Calculated properties

When a La atom occupying an Y lattice site in monoclinic YAl3N4 in Cm, #8 (ordered alloy, under the most favorable growth conditions for the defect, Δμ_La = -2.05 eV and Δμ_Y = -2.89 eV relative to the elemental phases) is calculated with r2SCAN with HSE06 band edges (remark: the host itself is unstable; the chemical potentials are unsure; not checked against measurements), the charge-state +2 formation energy (EF at the VB maximum) is 0.92 eV, the charge-state 0 formation energy (EF at the VB maximum) is 0.97 eV and the formation energy with the Fermi level at midgap is 0.97 eV.